1. hexagonal niobium vanadium selenide (Nb₃VSe₆) (space group P6₃22), +1.5% uniaxial deformation along [11̄00]: DFT (PBEsol) theoretical bandgap energy 0.00 eV
2. HfPtS2Se2 (space group Pm), -3% uniaxial strain along [010]: PBE+D3(BJ) theoretical bandgap energy 0.30 eV
3. cubic copper oxide (Cu₂O) (space group Pn3̄m): GW (G0W0@PBE) theoretical bandgap energy 0.79 eV; vs experimental value: band gap 2.17 eV (cuprite)
4. orthorhombic cobalt germanide (CoGe₂) (space group Cmce), +1% uniaxial deformation along [010]: vdW-DF2 theoretical bandgap energy 0.00 eV; vs experimental value: unstrained CoGe2 (phase not stated): band gap 0 eV (metallic, no gap)
5. hexagonal InYH₆O₆ (space group P6̄): HSE06 hybrid DFT theoretical bandgap energy 4.78 eV
6. tetragonal PbRbI₂Br (space group P4/mmm), at 3 GPa: DFT-LDA theoretical bandgap energy 0.89 eV
7. monoclinic indium aluminum sulfide (InAlS₃) (space group Cm), uniaxial [010] strain of -3%, laterally clamped: revPBE+D3(BJ) theoretical bandgap energy 0.58 eV
8. Mn2Co2N (space group P4/mmm), +2% biaxial strain in the (110) plane, other dimensions held: AM05 theoretical bandgap energy 0.00 eV
9. Mn9InGa2 (space group P-62m): DFT (PBEsol) (remark: doubtful) theoretical bandgap energy 0.00 eV
10. AgAuF4 (space group I4/mcm), -2% biaxial strain in the (001) plane: DFT (PBEsol) theoretical bandgap energy 0.60 eV
11. orthorhombic SnAg₃, -1.6% uniaxial deformation along [001]: DFT-LDA theoretical bandgap energy 0.00 eV; vs experimental value: unstrained SnAg3 (Pmmn): band gap 0 eV (a metal, no gap)
12. tetragonal ordered Hf₀.₂₅Zr₀.₇₅Se₂ (space group P4̄m2): GFN1-xTB (tight binding) theoretical bandgap energy 0.51 eV